Computed values

| formula | case | method | Hirshfeld partial charge on zirconium [e] | q<sub>min</sub> (Hirshfeld, one OMe ligand) [e] | max. Hirshfeld charge per OMe ligand [e] | sum of Hirshfeld atomic charges over the phosphine ligand [e] |
|---|---|---|---|---|---|---|
| gaseous Zr(OMe)4(PH3) | name: tetramethoxo(phosphine)zirconium | ωB97X-D3(BJ) | 0.76 | -0.24 | -0.22 | 0.17 |